Computed values

[HSE06-D3(BJ)//r2SCAN+rVV10] amorphous HfO2 with 6.7 OH per nm², inhibitor layer of chlorotrimethylsilane (bound by SiMe3Cl + H* → SiC3H9* + HCl), 1.19 nm² cell (remark: r2SCAN+rVV10 missed its lab check on layers' densities and losses; one patch of a glass that a learned potential made): ΔE per molecule added, θ = 0 → 0.8 nm⁻² = -0.42 eV, ΔE per molecule added, θ = 0.8 → 1.7 nm⁻² = -0.44 eV, ΔE per molecule added, θ = 1.7 → 2.5 nm⁻² = -0.15 eV, ΔE per molecule added, θ = 2.5 → 3.3 nm⁻² = 0.14 eV